DFT results

crystal & symmetry & case & theory & lattice constant c [Å] & density [g/cm³] & mean distance to the nearest neighbour [Å] & shortest distance from H to its first shell of neighbours [Å] & longest distance from H to its first shell of neighbours [Å] & strain normal to the (10-10) plane [%] \\
\hline
BaAlSiH & P3m1 & +3% biaxial strain in the (10-10) plane & GGA-PBEsol & 5.237 & 3.764 & 2.150 & 1.759 & 1.759 & -1.536 \\